Calculated properties

| Formula | Functional | Remark | Barrier for replacement of a surface-layer atom by the adatom (exchange process) [eV] |
|---|---|---|---|
| single Ru adatom on Ta(110) with Ge in a quarter of its top layer | RPBE | not checked against measurements; a lower route may have been missed; the clean slab's structure differs between functionals; the added element's arrangement is assumed | 0.426 |